Computed values

formula	space group	case	functional	result
cubic Sr3W5N12	Ia-3d, No. 230	-	r2SCAN	average partial charge on strontium by Bader partitioning 1.55 e; average partial charge on tungsten by Bader partitioning 2.58 e; average partial charge on nitrogen by Bader partitioning -1.46 e
orthorhombic CaLa4Ir2	Ima2, No. 46	Mössbauer hyperfine parameters of 193Ir	r2SCAN	mean IS (vs. metallic Ir) 2.97 mm/s